Task: estimate the r²SCAN ΔSCF result for an O atom (neighbours Ga at 1.91 Å (which has 4 O), Zn at 2.04 Å (4 O), In at 2.19 Å (5 O), In at 2.40 Å (4 O); 2.81 Å from the defect) at interstitial H (charge -1; as H on metal; nearest metals In at 1.8 Å, Ga at 2.7 Å, Zn at 2.8 Å, Ga at 3.1 Å and In at 3.3 Å) in amorphous InGaZnO4 of low density (4.75 g/cm³) (remark: not checked against measurements; a learned potential made the glass; usually not the lowest form at this charge; without the cell's charged background, about 0.2 eV higher per unit of positive charge).
Answer: O 1s core-level binding energy shift relative to the O average in the defect-free film 0.12 eV